Computed values

Crystal; Symmetry; Case; Theory; Remark; Result; measured
LaYS2; No. 166; -; hybrid DFT (HSE06); -; volume 22.9 Å³ per atom; -
Ti3Mn; Immm; -; DFT-PBEsol; -; formation energy -0.17 eV per atom; -
CdAsO2Cl; No. 11; -; DFT (r2SCAN); without LO-TO splitting; highest zone-center phonon 670 cm⁻¹; -
Ca2SSe; No. 166; under uniaxial strain of +0.75% in the [0001] direction; HSE06+BSE; -; refractive index at 589 nm with excitons 2.490; -
Sn7Ge; No. 121; -; vdW-DF3-opt2; -; volume 26.8 Å³ per atom; -
LaNbO4; Cmc21; -; DFT-PBEsol; -; "mean electronic relative permittivity 5.542; long-wavelength refractive index (mean over directions) 2.354"; LaNbO4 (fergusonite, C2/c): refractive index = 2.187 (single crystal, greatest principal value)
Ti4RhAg; No. 123; -; MACE-MPA-0 (machine-learned potential); -; volume 16.3 Å³ per atom; -
SrCaTi2N4; No. 99; -; hybrid DFT (HSE06); -; lowest optical phonon at the zone centre (negative if imaginary) 117.4 cm⁻¹; -
GaSeBr; No. 11; -; r2SCAN+D3(BJ); -; hole mass (harmonic mean over directions) 0.819 m_e; -
MoCo; Pmma; -; optB88-vdW; -; volume 12.9 Å³ per atom; -
RbZnGaBr6; P312; -; hybrid DFT (HSE06); -; "calculated smallest direct gap 3.759 eV; shear modulus (Hill average) 6.47 GPa; Young's modulus (Hill average) 17.11 GPa; elastic constant C11 35.82 GPa; elastic constant C12 17.24 GPa; elastic constant C13 8.95 GPa"; -
LiCa2NSe; No. 123; -; DFT-PBEsol; -; formation energy -1.28 eV per atom; -